Calculated properties

DFT (r2SCAN) run on Ta₂VCo₂Ru in C2/m, No. 12 finished: mass per unit volume = 12.80 g/cc, mean nearest-neighbor separation = 2.515 Å, a-axis length = 8.157 Å, unit cell dimension b = 4.929 Å, cell parameter along the c axis = 4.812 Å, lattice angle β of the conventional cell = 122.1 deg
DFT (r2SCAN) run on ordered NbOI₀.₅Br₁.₅ in P1, No. 1 (remark: doubtful: it includes the strain energy of another functional's geometry) finished: ΔEf = -1.79 eV per atom
DFT (PBEsol) run on CaYNi₂As₂ in P3̄m1, No. 164 finished: bulk modulus = 97 GPa
hybrid DFT (HSE06) run on In4AlAs3Sb2 in Cm finished: electron effective mass m* = 0.04 mₑ